Computed values

Crystal	Space group	System	Functional	Remark	Result
AsSe2	#5	missing selenium atom (V_Se), 4c (0.03, 0.28, 0.93)	r2SCAN+rVV10 with HSE06 band edges	further charges may be stable; From another starting structure this defect rearranged the whole cell, so a lower form exists, its energies are upper limits, and its levels may be wrong	transition level above valence band (+2/0) 0.07 eV; transition level below conduction band (+2/0) 1.69 eV; transition level above valence band (0/-2) 1.25 eV; transition level below conduction band (0/-2) 0.52 eV
MgSrSi	#62	hydrogen interstitial (H_i)	r2SCAN with HSE06 band edges	further charges may be stable	transition level above valence band (+1/-1) 0.10 eV; transition level below conduction band (+1/-1) 0.26 eV
GaBa2GeN	#11	missing germanium atom (V_Ge)	HSE06	further charges may be stable	transition level above valence band (+2/+1) 0.34 eV; transition level below conduction band (+2/+1) 0.04 eV; transition level above valence band (+1/0) 0.38 eV; transition level below conduction band (+1/0) 0.00 eV
CdCsP3O9	#62	lithium-on-cadmium substitution (Li_Cd)	HSE06	further charges may be stable	transition level above valence band (0/-1) 0.73 eV; transition level below conduction band (0/-1) 5.69 eV
X1-lutetium monosilicate	-	chlorine-on-oxygen substitution (Cl_O), at (0.29, 0.06, 0.3) on a 4e lattice site	DD-RSH-CAM	-	transition level above valence band (+1/-1) 6.28 eV; transition level below conduction band (+1/-1) 1.72 eV
alpha-aluminum(III) oxide	-	boron-on-oxygen substitution (B_O)	r2SCAN with HSE06 band edges	further charges may be stable	transition level above valence band (0/-1) 5.15 eV; transition level below conduction band (0/-1) 2.95 eV; transition level above valence band (-1/-2) 6.27 eV; transition level below conduction band (-1/-2) 1.82 eV; transition level above valence band (-2/-3) 7.80 eV; transition level below conduction band (-2/-3) 0.29 eV
In4HgAs4Se	#160	missing arsenic atom (V_As), Wyckoff position 3a (0, 0, 0.05)	r2SCAN+rVV10 with HSE06 band edges	further charges may be stable	transition level above valence band (+1/0) 0.30 eV; transition level below conduction band (+1/0) 0.00 eV
strontium orthogermanate	#70	oxygen self-interstitial (O_i)	HSE06	-	transition level above valence band (-1/-2) 3.78 eV; transition level below conduction band (-1/-2) 1.46 eV
GaAgP2Se6	#163	arsenic-on-selenium substitution (As_Se)	HSE06	-	transition level above valence band (0/-1) 0.81 eV; transition level below conduction band (0/-1) 0.55 eV
Ga2Cu2Se3S	#5	missing copper atom (V_Cu)	r2SCAN with HSE06 band edges	-	transition level above valence band (0/-1) 0.05 eV; transition level below conduction band (0/-1) 1.49 eV
Ga2InAs3	#9	hydrogen interstitial (H_i)	r2SCAN+rVV10 with HSE06 band edges	-	transition level above valence band (+1/-1) 0.79 eV; transition level below conduction band (+1/-1) 0.22 eV
hexagonal boron nitride	-	defect pair of a carbon-on-nitrogen substitution and a missing boron atom (C_N–V_B)	HSE06	C_N–v_B(+2) can rearrange into a lower defect; C_N–v_B(+1) can rearrange into a lower defect; C_N–v_B can rearrange into a lower defect	transition level above valence band (+2/+1) 2.22 eV; transition level below conduction band (+2/+1) 3.33 eV
AgBa2Sb	#225	germanium-on-antimony substitution (Ge_Sb)	r2SCAN+rVV10 with HSE06 band edges	-	transition level above valence band (0/-1) 0.00 eV; transition level below conduction band (0/-1) 0.47 eV
ordered GaAs0.75P0.25	#215	silicon-on-gallium substitution (Si_Ga)	HSE06	-	transition level above valence band (+1/0) 1.67 eV; transition level below conduction band (+1/0) 0.00 eV
wittichenite (Cu3BiS3)	-	chromium-on-copper substitution (Cr_Cu), Wyckoff position 4a (0.06, 0.17, 0.6)	HSE06	-	transition level above valence band (+1/0) 0.88 eV; transition level below conduction band (+1/0) 0.83 eV; transition level above valence band (0/-1) 1.50 eV; transition level below conduction band (0/-1) 0.21 eV
MgAg2SiTe4	#121	fluorine-on-tellurium substitution (F_Te)	r2SCAN+rVV10 with HSE06 band edges	-	transition level above valence band (+1/-1) 0.63 eV; transition level below conduction band (+1/-1) 0.79 eV